First-principles data

| Formula | Space group | Case | Functional | Result |
|---|---|---|---|---|
| MgInGaO4 | R3m | on the lattice of CdInGaO4 | DFT-PBEsol | lowest Γ-point phonon frequency excluding acoustic modes (imaginary reported as negative) 92.50 cm-1 |
| SiGe | Imm2 | -1.5% biaxial strain in the (100) plane | Tersoff (force field) | lowest Γ-point phonon frequency excluding acoustic modes (imaginary reported as negative) 152.7 cm-1 |
| α-GeTe | R3m | +2% biaxial strain in the (0001) plane | DFT-PBE | lowest Γ-point phonon frequency excluding acoustic modes (imaginary reported as negative) 72.29 cm-1 |
| ZrSi5C5Sn | Cm | - | MACE-MPA-0 (machine-learned potential) | lowest Γ-point phonon frequency excluding acoustic modes (imaginary reported as negative) 73.40 cm-1 |
| ordered SrAuSi0.5Ge0.5 | Pmm2 | - | PET-OMat-S (machine-learned potential) | lowest Γ-point phonon frequency excluding acoustic modes (imaginary reported as negative) 59.32 cm-1 |
| B3 ZnO | - | +2% biaxial strain in the (111) plane, other dimensions held | DFT-PBE | lowest Γ-point phonon frequency excluding acoustic modes (imaginary reported as negative) 330.1 cm-1 |
| AgAu2Pt | F-43m | - | DFT-r2SCAN | lowest Γ-point phonon frequency excluding acoustic modes (imaginary reported as negative) 84.23 cm-1 |
| Ge2CO2 | I-4m2 | -1.6% biaxial strain in the (001) plane | PBE+D3(BJ) | lowest Γ-point phonon frequency excluding acoustic modes (imaginary reported as negative) 161.9 cm-1; average electronic part of the relative permittivity 4.832 |